{"formula": "wurtzite aluminum nitride", "sg": "No. 186", "case": "Zr dopant on an Al site neighboring a vacant N site, charge +1, spin 1/2, about Cs symmetry, nucleus: Zr with 4 N at 2.04 to 2.79 Å, part of the defect and with the most spin", "xc": "PBEsol on HSE06 geometries", "remark": "not checked against measurements", "e²qQ/h (⁹¹Zr) [MHz]": -25.5}